Computed values

1. wz-AlN:Mg,Ta with 16.7% Mg and 8.33% Ta as percentages of all cation sites, (0001) layer biaxially strained by +1%, one Al36Mg8Ta4N48 quasirandom cell, no configurational averaging: HSE06 on r²SCAN+rVV10 geometries (remark: this method missed its lab check) theoretical energy band gap (counting any defect levels) 3.27 eV
2. Y-doped, O-deficient tetragonal Hf0.5Zr0.5O2 (P42/nmc) with Y on 6.25% of cation sites and compensating vacancies on 1.56% of O sites, coherent with the (111) plane of the polar phase at +1% biaxial strain, in its own most stable orientation, one SQS supercell (Hf15Zr15Y2O63): HSE06 on r²SCAN+rVV10 geometries (remark: not checked against measurements; the tetragonal cell is distorted, and is tetragonal only on average) theoretical energy band gap (counting any defect levels) 5.68 eV
3. P21/c HfO2 with 6.25% of the cations replaced by Al and 6.25% by V, fully relaxed, single Hf28Al2V2O64 SQS: HSE06 hybrid DFT (remark: not checked against measurements) theoretical energy band gap (counting any defect levels) 3.54 eV
4. GaN, layered hexagonal, buckling suppressed by constraint, Zr dopant on 6.25% and compensating V_cation on 2.08% of cation sites, fully relaxed, single Ga44Zr3N48 SQS: HSE06 on r²SCAN+rVV10 geometries (remark: this method missed its lab check) theoretical energy band gap (counting any defect levels) 2.63 eV
5. layered hexagonal (held flat) GaN with Zn on 16.7% of the cation sites and Nb on 8.33% of the cation sites, stress-free, one quasi-random Ga36Zn8Nb4N48 cell: HSE06 on r²SCAN+rVV10 geometries (remark: this method missed its lab check) theoretical energy band gap (counting any defect levels) 1.93 eV
6. Gd-doped monoclinic HfO2 (P21/c) with Gd on 6.25% of cation sites and charge-compensating vacancies on 1.56% of O sites, coherent with the (001) plane of the polar phase at +3% biaxial strain, in its own most stable orientation, one SQS supercell (Hf30Gd2O63): DFT-LDA (remark: not checked against measurements; 4f levels left out) theoretical energy band gap (counting any defect levels) 3.80 eV
7. polar orthorhombic (Pca21) Hf0.5Zr0.5O2 with Gd on 6.25% of the cation sites and compensating vacancies on 1.56% of the O sites, (001) film at +1% biaxial strain, one quasi-random Hf15Zr15Gd2O63 cell: DFT-LDA (remark: not checked against measurements; 4f levels left out) theoretical energy band gap (counting any defect levels) 3.33 eV
8. polar orthorhombic (Pca21) ZrO2 with Ni on 9.38% of the cation sites and compensating vacancies on 4.69% of the O sites, no applied stress, one quasirandom Zr29Ni3O61 supercell, single-domain homogeneous reversal by way of the T phase (P4_2/nmc): HSE06 on r²SCAN+rVV10 geometries theoretical energy band gap (at the transition state) 4.40 eV